crystalline ScTiN2/amorphous HfO2 interface, with 7 O/nm² at the interface
functional: r²SCAN
remark: a learned potential made the glass
work function Φ of the detached electrode: 5.329 eV

largely disordered Cd3Ni/amorphous ZrO2 interface, with 4.5 O/nm² at the interface
functional: r²SCAN
remark: a learned potential made the glass
work function Φ of the detached electrode: 5.027 eV

crystalline MoNb/amorphous HfO2 interface, with 7 O/nm² at the interface
functional: r²SCAN
remark: a learned potential made the glass
work function Φ of the detached electrode: 5.158 eV
unrelaxed interfacial separation energy per unit area: 2.517 J/m2

crystalline RuV on amorphous Al2O3 with 2 O/nm² between them
functional: r²SCAN
remark: a learned potential made the glass
work function Φ of the detached electrode: 4.749 eV
unrelaxed interfacial separation energy per unit area: 2.425 J/m2